Calculated properties

According to r2SCAN, slip by 1/2[1-10] on (001) in Ge2 Ti1 (No. 70) (2.19 Å gap between the atomic planes sheared past each other, unit cell with b < a < c) (remark: not checked against measurements) has an unstable stacking fault energy γ_usf with relaxation only normal to the slip plane of 1189 mJ/m², a fractional slip displacement at the energy maximum, relaxed only along the plane normal of 0.25 and a peak restoring shear stress from the GSFE curve, normal-only relaxation of 14.77 GPa. According to LDA on r2SCAN geometries, slip by 1/2[1-10] on (111) in BAs (F-43m) (in the shuffle set) (remark: not checked against measurements) has an unstable stacking fault energy γ_usf with in-plane relaxation also allowed of 2818 mJ/m².